Computed values

With r2SCAN + transition-state theory with r2SCAN vibrations, we obtain for OsSi [Pm-3m] (0.2 at.% excess Si) (remark: this method missed its lab check on diffusion in compounds; uses lower magnetic states in which it wasn't relaxed; a lower path may exist) an activation energy for net-transport (non-tracer) diffusion of whole formula units at 300 °C of 4.11 eV, a log10[D_f.u. (cm² s⁻¹)] for net mass transport of complete formula units, not tracer diffusion, at 100 °C of -59.6, a log10[D_f.u. (cm² s⁻¹)] for net mass transport of complete formula units, not tracer diffusion, at 300 °C of -41.3, a log10[D_f.u. (cm² s⁻¹)] for net mass transport of complete formula units, not tracer diffusion, at 400 °C of -35.6, an Arrhenius prefactor of the formula-unit diffusivity for net mass transport, non-tracer of 6e-06 cm²/s and an activation volume ΔV* of the net-transport diffusion coefficient of complete formula units (not a tracer coefficient) of 0.11 atomic volumes.

Calculations on Al3Zr [Pm-3m] (0.2 at.% excess Zr) with r2SCAN + transition-state theory with r2SCAN vibrations (remark: this method missed its lab check on diffusion in compounds; a lower path may exist) yield an activation energy for net-transport (non-tracer) diffusion of whole formula units at 300 °C of 1.44 eV, a log10[D_f.u. (cm² s⁻¹)] for net mass transport of complete formula units, not tracer diffusion, at 100 °C of -24.4, a log10[D_f.u. (cm² s⁻¹)] for net mass transport of complete formula units, not tracer diffusion, at 300 °C of -17.6, a log10[D_f.u. (cm² s⁻¹)] for net mass transport of complete formula units, not tracer diffusion, at 400 °C of -15.7, an Arrhenius prefactor of the formula-unit diffusivity for net mass transport, non-tracer of 1e-05 cm²/s and an activation volume ΔV* of the net-transport diffusion coefficient of complete formula units (not a tracer coefficient) of 0.74 atomic volumes.

Calculations on Al4Ca [I4/mmm] (stoichiometric crystal) with PBEsol + transition-state theory with r2SCAN vibrations (remark: the same calculation in r2SCAN missed its lab check on diffusion in compounds; a lower path may exist) yield an E_a of the formula-unit net-transport diffusivity (not tracer) at 300 °C, ∥ c of 4.32 eV, a log10 of the mass-transport (not tracer) diffusion coefficient of whole formula units in cm²/s at 100 °C along the c axis of -53.8, a log10 of the mass-transport (not tracer) diffusion coefficient of whole formula units in cm²/s at 300 °C along the c axis of -33.4 and a log10 of the mass-transport (not tracer) diffusion coefficient of whole formula units in cm²/s at 400 °C along the c axis of -27.8.

Calculations on HfSi2 [Cmcm] (stoichiometric crystal) with PBEsol + transition-state theory with r2SCAN vibrations (remark: the same calculation in r2SCAN missed its lab check on diffusion in compounds; a lower path may exist) yield an E_a of the formula-unit net-transport diffusivity (not tracer) at 300 °C, ∥ c of 4.09 eV, a log10 of the mass-transport (not tracer) diffusion coefficient of whole formula units in cm²/s at 100 °C along the c axis of -55.6, a log10 of the mass-transport (not tracer) diffusion coefficient of whole formula units in cm²/s at 300 °C along the c axis of -36.4 and a log10 of the mass-transport (not tracer) diffusion coefficient of whole formula units in cm²/s at 400 °C along the c axis of -31.0.

Calculations on Al5Mo [R-3c] (0.2 at.% excess Mo) with RPBE + transition-state theory with r2SCAN vibrations (remark: the same calculation in r2SCAN missed its lab check on diffusion in compounds; a lower path may exist) yield an E_a of the formula-unit net-transport diffusivity (not tracer) at 300 °C, ∥ c of 2.42 eV, a log10 of the mass-transport (not tracer) diffusion coefficient of whole formula units in cm²/s at 100 °C along the c axis of -35.5, a log10 of the mass-transport (not tracer) diffusion coefficient of whole formula units in cm²/s at 300 °C along the c axis of -24.1 and a log10 of the mass-transport (not tracer) diffusion coefficient of whole formula units in cm²/s at 400 °C along the c axis of -20.9.

With r2SCAN + transition-state theory with r2SCAN vibrations, we obtain for Si2Ti [Fddd] (0.2 at.% excess Ti, with a the shortest axis and c the longest) (remark: this method missed its lab check on diffusion in compounds; leaves out a mechanism that could be faster; a lower path may exist) an E_a of the formula-unit net-transport diffusivity (not tracer) at 300 °C, ∥ c of 3.27 eV, a log10 of the mass-transport (not tracer) diffusion coefficient of whole formula units in cm²/s at 100 °C along the c axis of -45.2, a log10 of the mass-transport (not tracer) diffusion coefficient of whole formula units in cm²/s at 300 °C along the c axis of -29.8, a log10 of the mass-transport (not tracer) diffusion coefficient of whole formula units in cm²/s at 400 °C along the c axis of -25.6, a pre-exponential factor of the net-transport (non-tracer) diffusion coefficient of whole formula units along the c axis of 0.08 cm²/s and an activation volume of the effective mass-transport diffusion coefficient of complete formula units, non-tracer, ∥ c of 0.50 atomic volumes.

Calculations on Al3Pd2 [P-3m1] (stoichiometric crystal) with RPBE + transition-state theory with r2SCAN vibrations (remark: the same calculation in r2SCAN missed its lab check on diffusion in compounds; a lower path may exist) yield an E_a of the formula-unit net-transport diffusivity (not tracer) at 300 °C, ∥ c of 3.02 eV, a log10 of the mass-transport (not tracer) diffusion coefficient of whole formula units in cm²/s at 100 °C along the c axis of -40.2, a log10 of the mass-transport (not tracer) diffusion coefficient of whole formula units in cm²/s at 300 °C along the c axis of -26.0 and a log10 of the mass-transport (not tracer) diffusion coefficient of whole formula units in cm²/s at 400 °C along the c axis of -22.0.

Calculations on Al3Nb [I4/mmm] (stoichiometric crystal, D022 structure) with PBEsol + transition-state theory with r2SCAN vibrations (remark: the same calculation in r2SCAN missed its lab check on diffusion in compounds; leaves out a mechanism that could be faster; a lower path may exist) yield an Arrhenius activation energy of the basal-plane mass-transport diffusion coefficient of complete formula units (not a tracer coefficient) at 300 °C of 4.70 eV, a log10 D of whole formula units (D in cm²/s, net transport, not tracer) at 100 °C, perpendicular to the c axis of -63.1, a log10 D of whole formula units (D in cm²/s, net transport, not tracer) at 300 °C, perpendicular to the c axis of -41.0 and a log10 D of whole formula units (D in cm²/s, net transport, not tracer) at 400 °C, perpendicular to the c axis of -34.8.

With RPBE + transition-state theory with r2SCAN vibrations, we obtain for AlMo3 [Pm-3n] (0.2 at.% excess Al) (remark: the same calculation in r2SCAN missed its lab check on diffusion in compounds; a lower path may exist) an activation energy for net-transport (non-tracer) diffusion of whole formula units at 300 °C of 5.09 eV, a log10[D_f.u. (cm² s⁻¹)] for net mass transport of complete formula units, not tracer diffusion, at 100 °C of -70.3, a log10[D_f.u. (cm² s⁻¹)] for net mass transport of complete formula units, not tracer diffusion, at 300 °C of -46.4 and a log10[D_f.u. (cm² s⁻¹)] for net mass transport of complete formula units, not tracer diffusion, at 400 °C of -39.7.

With r2SCAN + transition-state theory with r2SCAN vibrations, we obtain for Pt2Si [I4/mmm] (stoichiometric crystal) (remark: this method missed its lab check on diffusion in compounds; a lower path may exist) an Arrhenius activation energy of the basal-plane mass-transport diffusion coefficient of complete formula units (not a tracer coefficient) at 300 °C of 3.33 eV, a log10 D of whole formula units (D in cm²/s, net transport, not tracer) at 100 °C, perpendicular to the c axis of -46.6, a log10 D of whole formula units (D in cm²/s, net transport, not tracer) at 300 °C, perpendicular to the c axis of -30.9, a log10 D of whole formula units (D in cm²/s, net transport, not tracer) at 400 °C, perpendicular to the c axis of -26.6, a frequency factor for net diffusion of entire formula units perpendicular to the c axis (not tracer diffusion) of 0.02 cm²/s and a ΔV* of the net-transport diffusivity of whole formula units (not tracer), in the basal plane of 0.97 atomic volumes.

Calculations on AlZr3 [Pm-3m] (0.2 at.% excess Al) with RPBE + transition-state theory with r2SCAN vibrations (remark: the same calculation in r2SCAN missed its lab check on diffusion in compounds; leaves out a mechanism that could be faster; a lower path may exist) yield an activation energy for net-transport (non-tracer) diffusion of whole formula units at 300 °C of 2.69 eV, a log10[D_f.u. (cm² s⁻¹)] for net mass transport of complete formula units, not tracer diffusion, at 100 °C of -39.1, a log10[D_f.u. (cm² s⁻¹)] for net mass transport of complete formula units, not tracer diffusion, at 300 °C of -26.4 and a log10[D_f.u. (cm² s⁻¹)] for net mass transport of complete formula units, not tracer diffusion, at 400 °C of -22.9.

With r2SCAN + transition-state theory with r2SCAN vibrations, we obtain for Ni5Al3 [Cmmm] (0.2 at.% excess Al, with the a axis shorter than b) (remark: this method missed its lab check on diffusion in compounds; a lower path may exist) an Arrhenius activation energy of the a-axis mass-transport diffusion coefficient of complete formula units (not a tracer coefficient) at 300 °C of 3.20 eV, a common logarithm of the a-axis net-transport diffusivity (not the tracer value) of whole formula units in cm²/s at 100 °C of -46.0, a common logarithm of the a-axis net-transport diffusivity (not the tracer value) of whole formula units in cm²/s at 300 °C of -30.9, a common logarithm of the a-axis net-transport diffusivity (not the tracer value) of whole formula units in cm²/s at 400 °C of -26.7, a frequency factor D_0 for net diffusion of complete formula units along [100], not tracer diffusion of 0.002 cm²/s and an activation volume for net-transport (non-tracer) diffusion of whole formula units along the a axis of 0.91 atomic volumes.

Calculations on IrSi [Pnma] (stoichiometric crystal) with r2SCAN + transition-state theory with r2SCAN vibrations (remark: this method missed its lab check on diffusion in compounds; the perfect crystal would probably distort at 0 K; a lower path may exist; the crystal distorts easily, so it may depend on the cell; may not be converged with the cell's size) yield an E_a of the formula-unit net-transport diffusivity (not tracer) at 300 °C, ∥ c of 4.15 eV, a log10 of the mass-transport (not tracer) diffusion coefficient of whole formula units in cm²/s at 100 °C along the c axis of -58.2, a log10 of the mass-transport (not tracer) diffusion coefficient of whole formula units in cm²/s at 300 °C along the c axis of -38.6, a log10 of the mass-transport (not tracer) diffusion coefficient of whole formula units in cm²/s at 400 °C along the c axis of -33.2, a pre-exponential factor of the net-transport (non-tracer) diffusion coefficient of whole formula units along the c axis of 0.008 cm²/s and an activation volume of the effective mass-transport diffusion coefficient of complete formula units, non-tracer, ∥ c of 0.62 atomic volumes.

With r2SCAN + transition-state theory with r2SCAN vibrations, we obtain for Pd2Si [P-62m] (0.2 at.% excess Pd) (remark: this method missed its lab check on diffusion in compounds; a lower path may exist; may not be converged with the cell's size; the crystal distorts easily, so it may depend on the cell) an Arrhenius activation energy of the basal-plane mass-transport diffusion coefficient of complete formula units (not a tracer coefficient) at 300 °C of 2.20 eV and a ΔV* of the net-transport diffusivity of whole formula units (not tracer), in the basal plane of 0.80 atomic volumes.

With r2SCAN + transition-state theory with r2SCAN vibrations, we obtain for SiY [Cmcm] (stoichiometric crystal) (remark: this method missed its lab check on diffusion in compounds; a lower path may exist) a local Arrhenius slope −k_B ∂ln D/∂(1/T) at 300 °C for net-transport, non-tracer D of whole formula units along b of 4.70 eV, a lg(D_∥b/(cm²/s)) for net, non-tracer transport of complete formula units, T = 100 °C of -62.7, a lg(D_∥b/(cm²/s)) for net, non-tracer transport of complete formula units, T = 300 °C of -40.5, a lg(D_∥b/(cm²/s)) for net, non-tracer transport of complete formula units, T = 400 °C of -34.3, a b-axis D_0 of the net-transport diffusivity of complete formula units, not tracer of 7 cm²/s and a ΔV* of the net-transport diffusivity of whole formula units (not tracer), along b of 1.51 atomic volumes.

With RPBE + transition-state theory with r2SCAN vibrations, we obtain for Re2Al [I4/mmm] (0.2 at.% excess Re) (remark: the same calculation in r2SCAN missed its lab check on diffusion in compounds; the path's top is no true saddle, so the barrier is a little low; a lower path may exist) an E_a of the formula-unit net-transport diffusivity (not tracer) at 300 °C, ∥ c of 6.37 eV, a log10 of the mass-transport (not tracer) diffusion coefficient of whole formula units in cm²/s at 100 °C along the c axis of -84.0, a log10 of the mass-transport (not tracer) diffusion coefficient of whole formula units in cm²/s at 300 °C along the c axis of -54.0 and a log10 of the mass-transport (not tracer) diffusion coefficient of whole formula units in cm²/s at 400 °C along the c axis of -45.7.

Calculations on Al8Mo3 [C2/m] (0.2 at.% excess Al, cell with β = 101°) with r2SCAN + transition-state theory with r2SCAN vibrations (remark: this method missed its lab check on diffusion in compounds; a lower path may exist; uses lower magnetic states in which it wasn't relaxed) yield a local Arrhenius slope −k_B ∂ln D/∂(1/T) at 300 °C for net-transport, non-tracer D of whole formula units along b of 4.12 eV, a lg(D_∥b/(cm²/s)) for net, non-tracer transport of complete formula units, T = 100 °C of -57.3, a lg(D_∥b/(cm²/s)) for net, non-tracer transport of complete formula units, T = 300 °C of -37.9, a lg(D_∥b/(cm²/s)) for net, non-tracer transport of complete formula units, T = 400 °C of -32.5, a b-axis D_0 of the net-transport diffusivity of complete formula units, not tracer of 0.02 cm²/s and a ΔV* of the net-transport diffusivity of whole formula units (not tracer), along b of 0.76 atomic volumes.

Calculations on Al3Li [Pm-3m] (0.2 at.% excess Al) with PBEsol + transition-state theory with r2SCAN vibrations (remark: the same calculation in r2SCAN missed its lab check on diffusion in compounds; a lower path may exist) yield an activation energy for net-transport (non-tracer) diffusion of whole formula units at 300 °C of 1.73 eV, a log10[D_f.u. (cm² s⁻¹)] for net mass transport of complete formula units, not tracer diffusion, at 100 °C of -24.0, a log10[D_f.u. (cm² s⁻¹)] for net mass transport of complete formula units, not tracer diffusion, at 300 °C of -15.9 and a log10[D_f.u. (cm² s⁻¹)] for net mass transport of complete formula units, not tracer diffusion, at 400 °C of -13.7.

Calculations on SiZr2 [I4/mcm] (0.2 at.% excess Si) with PBEsol + transition-state theory with r2SCAN vibrations (remark: the same calculation in r2SCAN missed its lab check on diffusion in compounds; a lower path may exist) yield an Arrhenius activation energy of the basal-plane mass-transport diffusion coefficient of complete formula units (not a tracer coefficient) at 300 °C of 4.70 eV, a log10 D of whole formula units (D in cm²/s, net transport, not tracer) at 100 °C, perpendicular to the c axis of -64.4, a log10 D of whole formula units (D in cm²/s, net transport, not tracer) at 300 °C, perpendicular to the c axis of -42.3 and a log10 D of whole formula units (D in cm²/s, net transport, not tracer) at 400 °C, perpendicular to the c axis of -36.2.

Calculations on HfSi [Pnma] (0.2 at.% excess Si) with r2SCAN + transition-state theory with r2SCAN vibrations (remark: this method missed its lab check on diffusion in compounds; a lower path may exist) yield a local Arrhenius slope −k_B ∂ln D/∂(1/T) at 300 °C for net-transport, non-tracer D of whole formula units along b of 3.95 eV, a lg(D_∥b/(cm²/s)) for net, non-tracer transport of complete formula units, T = 100 °C of -57.0, a lg(D_∥b/(cm²/s)) for net, non-tracer transport of complete formula units, T = 300 °C of -38.3, a lg(D_∥b/(cm²/s)) for net, non-tracer transport of complete formula units, T = 400 °C of -33.2, a b-axis D_0 of the net-transport diffusivity of complete formula units, not tracer of 0.0002 cm²/s and a ΔV* of the net-transport diffusivity of whole formula units (not tracer), along b of 1.19 atomic volumes.

With PBEsol + transition-state theory with r2SCAN vibrations, we obtain for Al2Ti [Cmmm] (0.2 at.% excess Ti, with the a axis shorter than b) (remark: the same calculation in r2SCAN missed its lab check on diffusion in compounds; a lower path may exist) an E_a of the formula-unit net-transport diffusivity (not tracer) at 300 °C, ∥ c of 2.56 eV, a log10 of the mass-transport (not tracer) diffusion coefficient of whole formula units in cm²/s at 100 °C along the c axis of -38.4, a log10 of the mass-transport (not tracer) diffusion coefficient of whole formula units in cm²/s at 300 °C along the c axis of -26.2 and a log10 of the mass-transport (not tracer) diffusion coefficient of whole formula units in cm²/s at 400 °C along the c axis of -22.9.

With RPBE + transition-state theory with r2SCAN vibrations, we obtain for AlCu [C2/m] (0.2 at.% excess Al, cell with β = 125°) (remark: the same calculation in r2SCAN missed its lab check on diffusion in compounds; leaves out a mechanism that could be faster; a lower path may exist) an E_a of the formula-unit net-transport diffusivity (not tracer) at 300 °C, ∥ c of 1.57 eV, a log10 of the mass-transport (not tracer) diffusion coefficient of whole formula units in cm²/s at 100 °C along the c axis of -21.4, a log10 of the mass-transport (not tracer) diffusion coefficient of whole formula units in cm²/s at 300 °C along the c axis of -14.8 and a log10 of the mass-transport (not tracer) diffusion coefficient of whole formula units in cm²/s at 400 °C along the c axis of -12.7.

With r2SCAN + transition-state theory with r2SCAN vibrations, we obtain for AlNi [Pm-3m] (0.2 at.% excess Ni) (remark: this method missed its lab check on diffusion in compounds; a lower path may exist) an activation energy for net-transport (non-tracer) diffusion of whole formula units at 300 °C of 3.06 eV, a log10[D_f.u. (cm² s⁻¹)] for net mass transport of complete formula units, not tracer diffusion, at 100 °C of -44.6, a log10[D_f.u. (cm² s⁻¹)] for net mass transport of complete formula units, not tracer diffusion, at 300 °C of -30.5, a log10[D_f.u. (cm² s⁻¹)] for net mass transport of complete formula units, not tracer diffusion, at 400 °C of -26.4, an Arrhenius prefactor of the formula-unit diffusivity for net mass transport, non-tracer of 0.0003 cm²/s and an activation volume ΔV* of the net-transport diffusion coefficient of complete formula units (not a tracer coefficient) of 1.13 atomic volumes.

Calculations on AlCu3 [Pmmn] (0.2 at.% excess Al, with the a axis shorter than b) with r2SCAN + transition-state theory with r2SCAN vibrations (remark: this method missed its lab check on diffusion in compounds; leaves out a mechanism that could be faster; a lower path may exist) yield an Arrhenius activation energy of the a-axis mass-transport diffusion coefficient of complete formula units (not a tracer coefficient) at 300 °C of 1.78 eV, a common logarithm of the a-axis net-transport diffusivity (not the tracer value) of whole formula units in cm²/s at 100 °C of -27.7, a common logarithm of the a-axis net-transport diffusivity (not the tracer value) of whole formula units in cm²/s at 300 °C of -19.4, a common logarithm of the a-axis net-transport diffusivity (not the tracer value) of whole formula units in cm²/s at 400 °C of -17.0, a frequency factor D_0 for net diffusion of complete formula units along [100], not tracer diffusion of 0.0002 cm²/s and an activation volume for net-transport (non-tracer) diffusion of whole formula units along the a axis of 0.82 atomic volumes.

With PBEsol + transition-state theory with r2SCAN vibrations, we obtain for PdSi [Pnma] (0.2 at.% excess Si) (remark: the same calculation in r2SCAN missed its lab check on diffusion in compounds; a lower path may exist) an Arrhenius activation energy of the a-axis mass-transport diffusion coefficient of complete formula units (not a tracer coefficient) at 300 °C of 2.70 eV, a common logarithm of the a-axis net-transport diffusivity (not the tracer value) of whole formula units in cm²/s at 100 °C of -36.6, a common logarithm of the a-axis net-transport diffusivity (not the tracer value) of whole formula units in cm²/s at 300 °C of -24.0 and a common logarithm of the a-axis net-transport diffusivity (not the tracer value) of whole formula units in cm²/s at 400 °C of -20.6.

With PBEsol + transition-state theory with r2SCAN vibrations, we obtain for Al2Ca [Fd-3m] (0.2 at.% excess Al) (remark: the same calculation in r2SCAN missed its lab check on diffusion in compounds; a lower path may exist) an activation energy for net-transport (non-tracer) diffusion of whole formula units at 300 °C of 2.50 eV, a log10[D_f.u. (cm² s⁻¹)] for net mass transport of complete formula units, not tracer diffusion, at 100 °C of -31.3, a log10[D_f.u. (cm² s⁻¹)] for net mass transport of complete formula units, not tracer diffusion, at 300 °C of -21.6 and a log10[D_f.u. (cm² s⁻¹)] for net mass transport of complete formula units, not tracer diffusion, at 400 °C of -18.3.